DFT results

* Mn2TiO4 in P4322, (110) surface, ending in half a plane of Mn over O: r²SCAN+U specific surface energy 1.04 J/m²
* (10-10)-oriented rhombohedral Cr3N2 surface in R-3c, No. 167, terminated by half a layer of Cr3N2, with Cr3N2 beneath: r²SCAN specific surface energy 1.85 J/m²
* hexagonal RbMgCl3 (rubidium magnesium chloride) in P63/mmc, No. 194, (10-10) surface plane, terminated by half a layer of Rb2Cl2, with 2 Cl beneath: r²SCAN+rVV10 specific surface energy 0.30 J/m²
* (010)-oriented monoclinic Co2K3F7 surface in C2, No. 5, Co2K3F7-terminated, with Co2K3F7 beneath: r²SCAN+U specific surface energy 0.48 J/m²
* La2O2Te in I4/mmm, (103) surface, ending in O over La2Te: r²SCAN specific surface energy 0.68 J/m²
* orthorhombic AgBF4 (silver fluoroborate) in Pnma, No. 62, (210) surface plane, F-terminated, with F, F and AgBF beneath: r²SCAN specific surface energy 0.20 J/m²
* (101)-oriented tetragonal AuTh2 surface in I4/mcm, No. 140, Th-terminated, with Au beneath: r²SCAN specific surface energy 1.21 J/m²
* C16H14CaN2O4 in C2/c, (110) surface, ending in half a plane of H over H: r²SCAN+rVV10 specific surface energy 0.12 J/m²
* (100)-oriented monoclinic Ta2Ti2C3 surface in C2/m, No. 12, terminated by half a layer of C, with Ta beneath: r²SCAN specific surface energy 3.12 J/m²
* (11-1)-oriented monoclinic CsSb2F7 surface in C2/c, No. 15, F-terminated, with F beneath: r²SCAN specific surface energy 0.14 J/m²
* (101)-oriented orthorhombic Fe4Tm3Ge4 surface in Immm, No. 71, terminated by half a layer of Tm, with Tm and Ge beneath: r²SCAN specific surface energy 1.76 J/m²
* (100)-oriented orthorhombic CdHg2TeSe2 surface in Cmc21, No. 36, HgSe-terminated, with CdTe beneath: r²SCAN+rVV10 specific surface energy 0.26 J/m²
* (0001)-oriented D88 Zr5Si3 surface, terminated by half a layer of Zr, with Zr3Si3 beneath: r²SCAN specific surface energy 1.89 J/m²
* (130)-oriented orthorhombic Hf3SiN surface in Cmcm, No. 63, Si-terminated, with Hf beneath: r²SCAN specific surface energy 1.78 J/m²
* BaWS4 in P21/c, (001) surface, ending in S over S and S: r²SCAN+rVV10 specific surface energy 0.25 J/m²
* (10-11)-oriented rhombohedral Zr2Mg surface in R-3m, No. 166, Zr-terminated, with Mg beneath: r²SCAN specific surface energy 1.45 J/m²
* L12 NiPt3 in Pm-3m, (111) surface, ending in NiPt3 over NiPt3: r²SCAN specific surface energy 1.70 J/m²
* (001)-oriented orthorhombic Ca2SbF surface in Cmce, No. 64, Sb-terminated, with Ca beneath: r²SCAN+rVV10 specific surface energy 0.89 J/m²
* BaCaSn3 in Cmce, (110) surface, ending in Sn over Sn: r²SCAN specific surface energy 0.66 J/m²
* (001)-oriented orthorhombic IrTiP surface in Pnma, No. 62, Ti-terminated, with P beneath: r²SCAN specific surface energy 2.27 J/m²
* Ba2LaAlTe5 in Cmc21, (010) surface, ending in LaTe over Te: r²SCAN+rVV10 specific surface energy 0.49 J/m²
* CoSn2O5 in Cmcm, (110) surface, ending in 2 O over O: r²SCAN+U specific surface energy 0.90 J/m²
* (10-1)-oriented HP2-silicon disulfide surface, Si-terminated, with 4 S beneath: r²SCAN specific surface energy 0.50 J/m²
* tetragonal HfTiO4 (hafnium titanate) in I41md, No. 109, (100) surface plane, O-terminated, with HfTiO2 beneath: r²SCAN specific surface energy 0.91 J/m²